DFT results

r2SCAN with HSE06 band edges run on Si2CN4 in Aea2, Er on C's site (remark: a charge may not be stable; the host's gap may be too narrow; this method missed its lab check; 4f levels left out) finished: (2+/+) charge transition level above the VBM = 1.68 eV, (2+/+) charge transition level below the CBM = 4.09 eV, (+/0) charge transition level above the VBM = 1.72 eV, donor ionization energy (+/0) = 4.05 eV